formula & space group & case & functional & remark & result \\
\hline
a-InGaZnO4 & - & In atom (bonded to 6 O; 3.25 Å from the defect) at interstitial H (charge -1; as H on metal; nearest metals Zn at 1.6 Å, Zn at 1.8 Å, Ga at 2.6 Å, Zn at 2.7 Å and In at 3.2 Å) & HSE06 on r²SCAN geometries & such values missed their lab check, which had only other elements; a learned potential made the glass; usually not the lowest form at this charge & ¹¹⁵In quadrupole coupling C_Q (eQV_zz/h) -208 MHz \\
hydrogenated amorphous silicon carbide (SiC:H) with 42% H (modelled as Si40C44H60) & - & reaction Si-H + H2 → Si-H + H2 of one molecule with one Si-H bond, at one 1.5 Å bond picked as typical, with the attacked Si bonded to 1 H and 3 C, and the leaving H to 1 Si & rev-vdW-DF2 on r²SCAN+rVV10 geometries & the same calculation in r2SCAN+rVV10 missed its lab check on reaction energies; the glass is a bond-switching model; an exchange, so it measures only a rearrangement of the glass & E_products − E_reactants (free molecule and empty glass as reactants, byproduct removed to the gas phase) 0.00 eV \\
rutile SnO2 & - & Sn monovacancy (V_Sn), charge -3, spin 1/2, about C1 symmetry, nucleus: Sn with 6 O at 1.94 to 2.10 Å, 4.74 Å from the atom with the most spin & PBEsol on HSE06 geometries & the isotropic part lacks core polarization & isotropic ¹¹⁹Sn hyperfine coupling constant A_iso 33.2 MHz; ¹¹⁹Sn dipolar hyperfine coupling T (A∥ = a_iso + 2T) -2.48 MHz \\
NEt3 adsorbed on Si(100)-(2×1), with one OH and one H on each dimer, and every OH on the same side of the row & - & molecular adsorption, coverage 0.85 nm⁻² & r²SCAN+rVV10 & not checked against measurements & energy of adsorption, negative when adsorption is favorable -0.89 eV \\
the aqueous equilibrium [Cu(H2O)4]⁺ + N2H4 ⇌ [Cu(N2H4)(H2O)2]⁺ + 2 H2O & - & ligand, in any protonation state: hydrazine & DLPNO-CCSD(T)/CBS//B3LYP-D4 plus ωB97M-V/SMD solvation with no outer waters & the same calculation in ωB97M-V/SMD missed its lab check; the method's mean absolute error on like measurements is 9.5 log units & log10 of the stability constant at 25 °C 9.8 \\
In-substituted wurtzite GaN (16.7% cation-site substitution) & - & (0001) layer biaxially strained by -1%, one quasi-random Ga40In8N48 structure, one polar domain & r2SCAN meta-GGA & not checked against measurements & piezoelectric coefficient e33 0.71 C m⁻²; piezoelectric coefficient e31 -0.55 C m⁻²; piezoelectric coefficient e15 -0.36 C m⁻²; piezoelectric stress constant e31,f of a clamped thin film -0.74 C m⁻² \\
a regular Zn-O bond near the interface of amorphous HfO2 on amorphous In3GaZn2O8 & - & 0.4 Å into the amorphous HfO2 from interface 2, total charge 0, reaction: Zn-O + H2 → Zn-H + H-O & r2SCAN meta-GGA & one path at one site in one model; the bonds that change differ from those named; not checked against measurements & energy of the reaction-path starting point relative to the neutral site and H2 at infinite separation 0.85 eV; energy at the top of the minimum-energy path relative to the unreacted neutral site and isolated H2 1.71 eV; EFS relative to neutral site + H2(g) 0.91 eV \\
aqueous-phase breaking of the Si-H bond of Si(OH)2F-H by the F⁻ ion & - & 3 additional explicit H₂O, etchant at 1 mol L⁻¹, associative reaction path & ωB97M-V/SMD//B3LYP-D4 & this method missed its lab check & gas-phase electronic contribution to the activation free energy at 25 °C 97.1 kJ mol⁻¹; continuum solvation contribution to the Gibbs energy of activation at 25 °C 1.3 kJ mol⁻¹; ZPE part of the Gibbs barrier (25 °C) -18.9 kJ mol⁻¹; thermal enthalpy term in the activation free energy at 25 °C 0.5 kJ mol⁻¹; −TΔS contribution to ΔG‡ at 25 °C -4.3 kJ mol⁻¹ \\
supported Co_6 cluster on bare β-phase Mo2N(001) & - & most stable structure located, not reacted with the substrate & RPBE & the same calculation in r2SCAN+rVV10 missed its lab check; a cluster changed between flat and heaped in this method; the flat form isn't level & energy per atom to break the cluster up completely into isolated adatoms on the surface 0.33 eV; ΔE per atom relative to bulk metal 0.84 eV; average binding energy per atom of the supported cluster, free-atom reference (positive = bound) 3.52 eV \\
zinc-blende GaAs & F-43m & Zr on Ga's site, charge +1, atom: As with 4 Ga at 2.45 to 2.46 Å, 4.7 Å from the defect & r²SCAN ΔSCF & such values missed their lab check; one k-point can split like atoms by about 0.3 eV & As 3d core-level shift relative to the perfect crystal 0.22 eV; initial-state contribution to the As 3d core-level shift relative to the perfect crystal 0.22 eV; screening contribution to the As 3d binding-energy shift with respect to the pristine crystal 0.00 eV \\
pristine monoclinic HfO2(-111) & - & surface Hf atom (bonded to 6 O, and to O of the adsorbate; 0.8 Å below the adsorbate-free surface's top heavy atom; one of 2 alike) beside reacted hexafluoroacetylacetone (enol) (split into C5HF6O2 (on Hf) and H (on O)), 0.76 nm⁻² coverage & r²SCAN+rVV10 & other products may be lower & minimum Hf–O bond length 1.98 angstrom; largest bond length d(Hf–O) 2.32 angstrom; hafnium–oxygen bond distance to the adsorbate 2.20 angstrom \\
aqueous [Ce(C6H5O7)(H2O)6] & - & capped square antiprismatic, doublet, ligand bound by 1 alcohol OH and 2 carboxyl O, protonated at coordinated alcohol O; ligand, in any protonation state: citrate & ωB97M-V/SMD//B3LYP-D4 with no outer waters & - & orbital energy of the HOMO -8.699 eV; LUMO energy level (E_LUMO, potentially a diffuse state) 0.397 eV; Gibbs energy of solvation in a continuum solvent -455.9 kJ mol⁻¹; dipole magnitude 34.54 D \\
amorphous Ga-Zn oxide (Ga:Zn = 1:5) & - & O atom (bonded to 3 Zn; 3.59 Å from the defect) at interstitial H (charge -1; as a hydroxyl; nearest metals Zn at 2.4 Å, Zn at 2.4 Å, Zn at 2.6 Å, Zn at 2.6 Å and Zn at 3.3 Å) & r2SCAN meta-GGA & not checked against measurements; a learned potential made the glass; it may ionize in a larger cell; metals trap two of the electrons, and in HSE06 such forms are almost never as stable as charge +1; includes a lasting rearrangement of the glass; without the cell's charged background, about 0.2 eV higher per unit of positive charge; with the core hole its sign may differ & initial-state O 1s core-level shift (CLS) from the mean O binding energy in the defect-free film -0.86 eV; initial-state O 1s core-level shift (CLS) from the same atom's binding energy in the pristine structure -0.15 eV \\
low-density amorphous form of SiO2 & - & reaction Si-O + H2O → Si-OH + H-O of one molecule with one Si-O bond, a single typical 1.63 Å bond between the attacked Si (bound to 4 O) and the leaving O (bound to 2 Si, bond angle 127°) & r²SCAN+rVV10 & this method missed its lab check on reaction energies; the glass is a bond-switching model; other bonds change too & reaction energy ΔE referenced to the isolated molecule and the bare glass, negative if favorable 0.33 eV \\
P42/nmc Hf0.5Zr0.5O2 containing 12.5 cation% La, 6.25 cation% Ti and compensating vacancies on 3.12% of O sites & - & fully relaxed, single Hf13Zr13La4Ti2O62 SQS & HSE06 on r²SCAN+rVV10 geometries & not checked against measurements; the tetragonal cell is distorted, and is tetragonal only on average & HOMO energy relative to the polar Pca2_1 phase, anion-aligned -0.03 eV; conduction band minimum relative to that of the polar Pca21 phase (aligned at the anions) 0.41 eV \\
Co atom inserted into amorphous Si3N4 & - & total charge +3, EF halfway between the band edges, sample mean over cells with the metal at each cell's lowest-energy site & PBEsol on r²SCAN geometries & not checked against measurements; a learned potential made the glass; charge or spin leaves the guest in some cells; the guest binds to a flaw of the glass in some cells; an electronic state is unsure; this method may prefer other sites & solution energy with respect to elemental bulk Co 4.98 eV; E_sol (ref. free Co atom) -0.84 eV \\